Computed values

Q: What does SevenNet-l3i5 (machine-learned potential) give for intermetallic Co$_{2}$HfGa$_{2}$ (space group I4/mmm) (+2% uniaxial deformation along [001], cell otherwise fixed)?
A: The strain energy per atom is 2.672 meV atom⁻¹ and the uniaxial stress (tension positive) is 2.881 GPa.

Q: What does MACE-MPA-0 (machine-learned potential) give for Zr$_{2}$NiP (zirconium nickel phosphide) (space group P2$_{1}$/m) (biaxially strained by +2.4% in the (001) plane, cell otherwise fixed)?
A: The strain energy per atom is 19.46 meV atom⁻¹ and the mean biaxial stress (tension positive) is 7.391 GPa.

Task: estimate the SevenNet-0 (machine-learned potential) result for CGe$_{6}$Si$_{5}$ (space group P3m1) ((11$\bar{2}$0) in-plane biaxial strain of -2.4%).
Answer: strain energy per atom 9.382 meV atom⁻¹ and mean biaxial stress (tension positive) -3.117 GPa

Task: estimate the GFN1-xTB (tight binding) result for willemite-II Si3N4 (space group I-43d) (+3% biaxial strain in the (111) plane, other dimensions held).
Answer: strain energy per atom 28.50 meV atom⁻¹ and mean biaxial stress (tension positive) 13.72 GPa

Task: estimate the PBEsol result for SrTiO$_{3}$ (strontium titanium oxide) (space group Imma) (-1.5% axial strain in the [100] direction).
Answer: strain energy per atom 2.550 meV atom⁻¹ and uniaxial stress (tension positive) -4.338 GPa

Task: estimate the PBE result for ZnO (space group P42/mnm) (-1% uniaxial strain along [001]).
Answer: strain energy per atom 0.505 meV atom⁻¹ and uniaxial stress (tension positive) -1.224 GPa

Q: What does EAM (force field) give for intermetallic Fe$_{4}$PtNi$_{3}$ (space group C2/m) ((001) in-plane biaxial strain of +1%)?
A: The strain energy per atom is 2.217 meV atom⁻¹ and the mean biaxial stress (tension positive) is 2.994 GPa.

Task: estimate the PET-OMat-S (machine-learned potential) result for Ba2LaNbO6 (space group C2/m) (-1.5% biaxial strain in the (010) plane).
Answer: strain energy per atom 5.145 meV atom⁻¹ and mean biaxial stress (tension positive) -3.394 GPa

Task: estimate the CHGNet 0.3.0 (machine-learned potential) result for intermetallic PtNiAl$_{2}$ (space group P4/mmm) (shear strain of +1.12% between the [010] and [001] directions).
Answer: strain energy per atom 0.276 meV atom⁻¹ and tangential stress 0.582 GPa

Task: estimate the PET-MAD-S 1.6 (machine-learned potential) result for Al4P3As (space group Amm2) (+2% biaxial strain in the (001) plane).
Answer: strain energy per atom 6.002 meV atom⁻¹ and mean biaxial stress (tension positive) 2.237 GPa

Task: estimate the LDA result for CsCl (cesium chloride) (space group Pm$\bar{3}$m) ((110) in-plane biaxial strain of -4.5%).
Answer: strain energy per atom 24.98 meV atom⁻¹ and mean biaxial stress (tension positive) -3.136 GPa

Q: What does SevenNet-l3i5 (machine-learned potential) give for ZrTi6N7 (space group C2/m) (-0.75% biaxial strain in the (001) plane)?
A: The strain energy per atom is 1.854 meV atom⁻¹ and the mean biaxial stress (tension positive) is -3.962 GPa.

Task: estimate the PBEsol result for LaBiFe$_{2}$O$_{6}$ (lanthanum bismuth iron oxide) (space group R3) ((0001) in-plane biaxial strain of +0.8%) (remark: doubtful).
Answer: strain energy per atom 1.337 meV atom⁻¹ and mean biaxial stress (tension positive) 2.278 GPa

Task: estimate the r²SCAN result for a 2D slab of ordered W$_{0.5}$Mo$_{0.5}$S$_{2}$ (ε$_{biax}$ = +2% in plane).
Answer: strain energy per atom 12.72 meV atom⁻¹ and average in-plane stress σ$_{2D}$ (+ tensile, − compressive) 3.417 N/m

Q: What does Tersoff (force field) give for ordered Ge$_{0.25}$Si$_{0.75}$ (space group P3m1) (+1.6% uniaxial deformation along [0001], cell otherwise fixed)?
A: The strain energy per atom is 2.966 meV atom⁻¹ and the uniaxial stress (tension positive) is 2.850 GPa.

Q: What does PBE+D3(BJ) give for ordered In$_{0.125}$Ga$_{0.875}$Te$_{0.375}$Se$_{0.625}$ (space group P3m1) (shear strain of +2.25% between the [11$\bar{2}$0] and [0001] directions)?
A: The strain energy per atom is 0.403 meV atom⁻¹ and the tangential stress is 0.211 GPa.

Q: What does r²SCAN give for Pb$_{6}$S$_{5}$Se (space group C2/m) ((001) in-plane biaxial strain of +1.5%)?
A: The strain energy per atom is 3.441 meV atom⁻¹ and the mean biaxial stress (tension positive) is 1.371 GPa.

Q: What does PBE+D3 give for InSb-I (+1% axial strain in the [111] direction)?
A: The strain energy per atom is 0.703 meV atom⁻¹ and the uniaxial stress (tension positive) is 0.648 GPa.

Task: estimate the PET-OMAD-S (machine-learned potential) result for NbVO5 (space group Cm) (+1.5% biaxial strain in the (001) plane).
Answer: strain energy per atom 5.577 meV atom⁻¹ and mean biaxial stress (tension positive) 4.587 GPa

Q: What does PET-OMat-S+D3(BJ) (machine-learned potential) give for ordered Mg$_{0.5}$Zn$_{0.5}$O (space group R3m) ((0001) in-plane biaxial strain of +1%)?
A: The strain energy per atom is 1.733 meV atom⁻¹ and the mean biaxial stress (tension positive) is 2.349 GPa.

Q: What does SevenNet-0 (machine-learned potential) give for intermetallic Ag$_{2}$Cu$_{2}$Al (space group I4mm) ((001) in-plane biaxial strain of -2.4%)?
A: The strain energy per atom is 1.658 meV atom⁻¹ and the mean biaxial stress (tension positive) is -0.715 GPa.

Q: What does PET-OMat-S (machine-learned potential) give for CaGeHNi (space group P4/nmm) ((100) in-plane biaxial strain of +0.5%)?
A: The strain energy per atom is 0.228 meV atom⁻¹ and the mean biaxial stress (tension positive) is 0.500 GPa.

Q: What does LDA give for TiVP$_{2}$ (titanium vanadium phosphide) (space group Imm2) ((010) in-plane biaxial strain of +1.6%)?
A: The strain energy per atom is 4.980 meV atom⁻¹ and the mean biaxial stress (tension positive) is 3.598 GPa.

Task: estimate the PBE+D3(BJ)-ATM result for ordered Zr$_{0.5}$Ti$_{0.5}$SSe (space group P3m1) ((0001) in-plane biaxial strain of -4.5%).
Answer: strain energy per atom 38.81 meV atom⁻¹ and mean biaxial stress (tension positive) -6.884 GPa

Task: estimate the PET-OMat-S (machine-learned potential) result for Hf3SnO8 (space group Amm2) (-0.75% uniaxial strain along [001]).
Answer: strain energy per atom 0.446 meV atom⁻¹ and uniaxial stress (tension positive) -1.702 GPa

Q: What does SevenNet-0 (machine-learned potential) give for ordered Zr$_{0.5}$Ti$_{0.5}$Si$_{2}$ (space group Amm2) (biaxially strained by +2.4% in the (001) plane, cell otherwise fixed)?
A: The strain energy per atom is 17.78 meV atom⁻¹ and the mean biaxial stress (tension positive) is 7.156 GPa.

Q: What does PET-OMat-S (machine-learned potential) give for Zn$_{5}$Ge (zinc germanide) (space group R32) (biaxially strained by +2.25% in the (0001) plane, cell otherwise fixed) (remark: doubtful: it relaxed to a cell whose proportions differ from the given one's by over 8%)?
A: The strain energy per atom is 7.502 meV atom⁻¹ and the mean biaxial stress (tension positive) is 3.004 GPa.

Task: estimate the PET-OMAD-S (machine-learned potential) result for W$_{2}$ReO$_{9}$ (tungsten rhenium oxide) (space group Cmmm) (+1.5% axial strain in the [100] direction).
Answer: strain energy per atom 2.083 meV atom⁻¹ and uniaxial stress (tension positive) 3.300 GPa

Task: estimate the SevenNet-l3i5+D3(BJ) (machine-learned potential) result for K2ClBr (space group R-3m) (+1.5% uniaxial strain along [11-20]).
Answer: strain energy per atom 0.408 meV atom⁻¹ and uniaxial stress (tension positive) 0.265 GPa

Q: What does GFN1-xTB (tight binding) give for As$_{3}$Ga$_{6}$P$_{2}$Sb (space group Cm) (shear strain of +2.25% between the [100] and [010] directions)?
A: The strain energy per atom is 0.995 meV atom⁻¹ and the tangential stress is 0.585 GPa.

Task: estimate the rigid-ion Morse (force field) result for Ba$_{2}$TiSnO$_{6}$ (barium titanium tin oxide) (space group P4/mmm) ((001) in-plane biaxial strain of -2%).
Answer: strain energy per atom 9.389 meV atom⁻¹ and mean biaxial stress (tension positive) -5.816 GPa

Q: What does PET-MAD-S 1.6 (machine-learned potential) give for orthorhombic Ag$_{3}$Sn (biaxially strained by +4.5% in the (010) plane, cell otherwise fixed)?
A: The strain energy per atom is 34.33 meV atom⁻¹ and the mean biaxial stress (tension positive) is 5.789 GPa.